First-principles data

HSE06 on r2SCAN geometries predicts that a Zn atom (bonded to 5 O; 3.79 Å from the defect) at an O vacancy (charge 0; the missing O was bonded to 2 In, 1 Ga and 1 Zn; nearest metals In at 1.8 Å, Zn at 1.9 Å, In at 2.3 Å, Zn at 3.2 Å and Ga at 3.2 Å) in amorphous mixed oxide of indium, gallium and zinc in the atomic proportions 1:3:2 (remark: such values missed their lab check; a learned potential made the glass; includes a lasting rearrangement of the glass) has a QCC C_Q for Zn-67 of 27.9 MHz.